First-principles data

Within PET-OMAD-S (machine-learned potential), Ga5As2Sb3 (space group R3m, No. 160) is found to have a volume of 26.2 Å³ per atom.